First-principles data

Formula  Symmetry  Case  Method  Surface energy [J/m2]
BaCdS$_{2}$ (barium cadmium sulfide)  Pnma, No. 62  (101) slab  r²SCAN+rVV10  0.62
NbN  Fm-3m  (100) surface  r2SCAN  1.22
Cu$_{4}$Mg$_{4}$NiO$_{9}$ (copper magnesium nickel oxide)  C2/m, No. 12  (60$\bar{1}$) slab  r2SCAN  0.83
ZnBe$_{3}$Se$_{4}$ (zinc beryllium selenide)  P$\bar{4}$3m, No. 215  (110) slab  r2SCAN  0.50
(103)-oriented ottemannite Sn$_{2}$S$_{3}$ surface  Pnma, No. 62  -  r²SCAN+rVV10  0.28
(111)-oriented KBa$_{4}$Sr$_{3}$Ir$_{4}$Ta$_{4}$O$_{24}$ surface  P$\bar{4}$3m, No. 215  -  r2SCAN  1.53
wulfenite (PbMoO4)  I41/a  (001) surface  r²SCAN+rVV10  0.47
Ca$_{4}$Fe$_{14}$O$_{25}$ (calcium iron oxide)  R32, No. 155  (01$\bar{1}$2) slab  r²SCAN+U  1.34
Ca$_{6}$NiCu$_{5}$As$_{6}$ (calcium nickel copper arsenide)  Amm2, No. 38  (111) slab, no spin  r2SCAN  0.86
SrRhGe$_{3}$ (strontium rhodium germanide)  Cmmm, No. 65  (131) slab  r2SCAN  0.84
(0001)-oriented Nb$_{2}$SiSe$_{4}$Cl$_{3}$ surface  R3, No. 146  -  r²SCAN+rVV10  0.07
LaSc$_{8}$Mg$_{23}$ intermetallic  P4/mmm, No. 123  (111) slab  r2SCAN  0.96